Simulation summary

- MoO₂Cl₂ adsorbed on the clean Mo(110) surface, undissociated, 0.89 molecules/nm²: r2SCAN+rVV10 (remark: partly dissociated, with a bond stretched by over 18%; at best metastable, as a reacted form is lower in r2SCAN+rVV10) total Bader charge summed over the adsorbate atoms, net of nuclear charge -2.41 e, ΔΦ -0.19 eV
- RuO₂ adsorbed on the Ru(0001) surface precovered with 3.9 × 10^14 O atoms/cm², supercell area of 1.02 nm²: rev-vdW-DF2 (remark: the layer rearranges into a higher form than its reference, and a lower one may exist) q_Bader(ads) -0.83 e, Δφ on adsorption 0.25 eV, highest harmonic wavenumber of the adsorbate 630 cm⁻¹